Calculated properties

Within r2SCAN, TiO2 (space group I41/amd) (anatase, shear system (001)[010], all other stress components zero) (remark: past the first instability in r2SCAN) is found to have a stiffness of the softest long-wavelength acoustic wave (at 21% shear strain) of -11.0 GPa and a stiffness of the softest long-wavelength acoustic wave (at 24.5% shear strain) of -108.3 GPa.
ZnS (space group P63mc) (wurtzite structure, in shear on (0001) along [1-100], other stresses relaxed) was studied in r2SCAN, where its stiffness of the softest long-wavelength acoustic wave (at 28% shear strain) equals 3.8 GPa.
Rh (space group Fm-3m) (sheared along [1-10] on (110), cell otherwise free to relax) was studied in r2SCAN (remark: run without spin, though a magnetic state lies lower at the highest stress; past the first instability in r2SCAN), where its stiffness of the softest long-wavelength acoustic wave (at 17.5% shear strain) equals 34.3 GPa and its stiffness of the softest long-wavelength acoustic wave (at 21% shear strain) equals -19.6 GPa.
GeTe (space group R3m) (polar rhombohedral structure, in compression along [0001], other stresses relaxed) was studied in r2SCAN, where its stiffness of the softest long-wavelength acoustic wave (at 4% compressive strain) equals 14.2 GPa and its stiffness of the softest long-wavelength acoustic wave (at 6% compressive strain) equals 6.0 GPa.
Within PBEsol, Co (space group Fm-3m) (under uniaxial tension along [100], all other stress components relaxed) (remark: past the first instability in PBEsol) is found to have a stiffness of the softest long-wavelength acoustic wave (at 15% tensile strain) of -8.3 GPa, a stiffness of the softest long-wavelength acoustic wave (at 17.5% tensile strain) of -19.4 GPa and a stiffness of the softest long-wavelength acoustic wave (at 27.5% tensile strain) of -50.4 GPa.
AlN (space group F-43m) (under uniaxial tension along [100], all other stress components relaxed) was studied in r2SCAN, where its stiffness of the softest long-wavelength acoustic wave (at 15% tensile strain) equals 11.8 GPa and its stiffness of the softest long-wavelength acoustic wave (at 20% tensile strain) equals 1.5 GPa.
Within r2SCAN, NaCl (space group Fm-3m) (in shear on (111) along [11-2], other stresses relaxed) (remark: past the first instability in r2SCAN) is found to have a stiffness of the softest long-wavelength acoustic wave (at 28% shear strain) of 2.0 GPa, a stiffness of the softest long-wavelength acoustic wave (at 31.5% shear strain) of 0.3 GPa and a stiffness of the softest long-wavelength acoustic wave (at 35% shear strain) of -1.3 GPa.
TaN (space group P-62m) (ε structure, uniaxial tensile stress in the [0001] direction) was studied in r2SCAN, where its stiffness of the softest long-wavelength acoustic wave (at 17.5% tensile strain) equals 65.3 GPa.
Within r2SCAN, AlAs (space group F-43m) (hydrostatic tensile loading) is found to have a stiffness of the softest long-wavelength acoustic wave (at 12% mean linear strain) of 22.6 GPa.
Within r2SCAN, RuSi (space group Pm-3m) (sheared along [11-1] on (112), cell otherwise free to relax) is found to have a stiffness of the softest long-wavelength acoustic wave (at 7% shear strain) of 75.1 GPa and a stiffness of the softest long-wavelength acoustic wave (at 10.5% shear strain) of 64.3 GPa.
Within r2SCAN, GaSb (space group F-43m) (hydrostatic tensile loading) is found to have a stiffness of the softest long-wavelength acoustic wave (at 12% mean linear strain) of 14.4 GPa.
MgF2 (space group P42/mnm) (rutile-type lattice, shear plane (110), shear direction [001], with relaxation of all other stresses) was studied in r2SCAN, where its stiffness of the softest long-wavelength acoustic wave (at 24.5% shear strain) equals 3.3 GPa.
SnO2 (space group P42/mnm) (rutile-type, pulled along [100] with all other stress components at zero) was studied in r2SCAN, where its stiffness of the softest long-wavelength acoustic wave (at 15% tensile strain) equals 40.2 GPa and its stiffness of the softest long-wavelength acoustic wave (at 22.5% tensile strain) equals 26.0 GPa.
Within r2SCAN, NbAl3 (space group I4/mmm) (TiAl3-type (D022) structure, pulled in tension along [100] under a constant hydrostatic pressure of 8 GPa, other stresses allowed to relax, with stress and strain zeroed at the pressurized state) (remark: past the first instability in r2SCAN) is found to have a stiffness of the softest long-wavelength acoustic wave (at 15% tensile strain) of 13.4 GPa.